{"compound": "the reactant complex of the gas-phase abstraction MoF5 + CH3 → MoF4 + CH3F", "system": "triplet", "method": "ωB97M-V//ωB97X-D3(BJ)", "remark": "not checked against measurements", "enthalpy change from the free reactants at 298 K [kJ mol⁻¹]": -29.0}
{"compound": "β-Si3N4", "space_group": "P63/m", "system": "Bi on Si's site, net spin 1 μB at charge -2 and 0 μB at charge -3", "method": "HSE06 + one-dimensional multiphonon theory", "remark": "it has rearranged away from the named sites; one vibration describes it poorly; the repulsion is overstated; depends on where the coupling is taken; such values missed their lab check badly, and real capture can be far faster", "direct multiphonon electron capture cross-section at room temperature, charge state -2 [cm²]": 4.2e-20, "direct multiphonon electron capture cross-section at 150 K, charge state -2 [cm²]": 1.2e-21, "direct multiphonon electron capture cross-section at 450 K, charge state -2 [cm²]": 2.2e-19, "direct multiphonon electron capture coefficient at room temperature for the defect in charge state -2 [cm³/s]": 5.8e-13, "local Arrhenius activation energy of the electron-capture cross-section σ_n at about 300 K, trap charge -2 before capture [eV]": 0.11}
{"compound": "amorphous indium gallium zinc oxide with an atomic ratio of In:Ga:Zn = 4:2:3", "system": "Zn atom (neighbours O at 1.85, 1.90 and 2.04 Å; nearest metal Ga at 3.15 Å; 1.81 Å from the defect) at an O vacancy (charge +2; the missing O was bonded to 2 In, 1 Ga and 1 Zn; nearest metals Zn at 1.8 Å, Ga at 2.5 Å, In at 2.6 Å, In at 2.7 Å and Zn at 3.5 Å)", "method": "HSE06 ΔSCF on r2SCAN geometries", "remark": "not checked against measurements; a learned potential made the glass; the structure isn't a minimum in HSE06; without the cell's charged background, about 0.2 eV higher per unit of positive charge", "Zn 2p binding energy relative to the average for zinc in the defect-free film [eV]": 0.69}
{"compound": "gallium zinc oxide (amorphous, 5 Ga per 1 Zn)", "system": "O atom (bonded to 2 Ga and 1 Zn; 3.93 Å from the defect) at an O vacancy (charge +2; the missing O was bonded to 3 Ga and 1 Zn; nearest metals Ga at 2.1 Å, Ga at 2.3 Å, Ga at 2.8 Å, Zn at 2.9 Å and Ga at 3.1 Å)", "method": "LAK on r2SCAN geometries", "remark": "such values missed their lab check; a learned potential made the glass; includes a lasting rearrangement of the glass", "¹⁷O QCC (C_Q) [MHz]": 5.02}
{"compound": "antiparallel-stacked SnS2 bilayer in the AbC AcB configuration", "system": "biaxially strained by +2%, stacking written from the bottom layer up, anion sites capitalized", "method": "rev-vdW-DF2 with spin-orbit coupling", "remark": "not checked against measurements", "interlayer electrostatic potential difference (top minus bottom, averaged over each layer's atoms) [mV]": 27.6}
{"compound": "ligand exchange reaction [Ni(H2O)6]²⁺ + C5H5N → [Ni(C5H5N)(H2O)5]²⁺ + H2O in water", "system": "ligand, in any protonation state: pyridine", "method": "ωB97M-V/C-PCM//B3LYP-D4 with no outer waters", "remark": "the same calculation in ωB97M-V/SMD missed its lab check", "log10 of the association constant at 25 °C": 4.1}
{"compound": "OH/H-terminated Ge(100)-(2×1) (one of each per dimer, all OH on the same side of the dimer row)", "system": "band of the Ge-O stretch of O bonded to Ge and Mo (mixed with the skeletal bend at Mo bonded to Cl and three O; one mode per cell) at the reacting site after the step O-H* + MoO2Cl2 → O-MoO2Cl* + HCl, supercell cross-section 1.3 nm²", "method": "PBEsol", "remark": "the product may have lower forms", "average interatomic distance in the bonds that stretch [Å]": 1.839}
{"compound": "a-InGaZnO4 obtained at a quenching rate of 270 K ps⁻¹", "system": "O atom (neighbours Ga at 1.99 Å (which has 5 O), In at 2.06 Å (4 O), In at 2.07 Å (5 O); 3.16 Å from the defect) at an O vacancy (charge 0; the missing O was bonded to 2 In, 1 Ga and 1 Zn; nearest metals Zn at 1.8 Å, In at 1.9 Å, In at 2.7 Å, Ga at 3.3 Å and Ga at 3.5 Å)", "method": "r2SCAN", "remark": "such values missed their lab check; a learned potential made the glass; includes a lasting rearrangement of the glass", "¹⁷O QCC (C_Q) [MHz]": 5.54, "EFG asymmetry parameter η": 0.35}
{"compound": "alpha-quartz silica", "system": "complex formed by an oxygen self-interstitial and a tin dopant on a silicon site, charge +2, C1 symmetry, local vibrational mode: the only one, mainly a stretch of O-O", "method": "r2SCAN", "remark": "its lab check passed, but had no case like this", "ν_harm(¹⁸O) − ν_harm(¹⁶O) for isotopic substitution of the defect O [1/cm]": -41.1, "isotopic shift in harmonic frequency on substituting ¹⁸O for ¹⁶O at a site 1.23 Å from the defect's O [1/cm]": -40.3}
{"compound": "Hf(OiPr)4 adsorbed on Si(100)-(2×1), with one Cl on each dimer atom", "system": "associative (non-dissociative) adsorption at 0.42 nm⁻²", "method": "r2SCAN+rVV10", "surface deformation energy [eV]": 0.01, "adsorbate strain energy (distortion/interaction analysis) [eV]": 0.04, "adsorbate-slab interaction energy, excluding deformation energies [eV]": -0.87, "nonlocal dispersion contribution to the adsorption energy [eV]": -0.62}
{"compound": "boron nitride", "space_group": "F-43m", "system": "γ-line for a rigid shift of 1/2[1-10] on the (111) plane, shuffle set, free-hole concentration of 2×10²⁰ cm⁻³", "method": "r2SCAN", "remark": "not checked against measurements", "unstable stacking energy, atoms relaxed only perpendicular to the fault plane [mJ/m²]": 7461, "normalized displacement at the GSFE curve maximum, with atoms relaxed only normal to the fault plane": 0.5, "peak restoring shear stress from the GSFE curve, normal-only relaxation [GPa]": 95.29}
{"compound": "gas-phase reaction RhI2 → RhI + I", "method": "CCSD(T)//PBE0-D3(BJ)", "remark": "not checked against measurements; a ground state's spin is unsure; spin-orbit coupling is treated only roughly; a large T1 diagnostic; the program warned about an electronic state", "bond dissociation enthalpy (BDE) at 298 K [kJ mol⁻¹]": 181.3}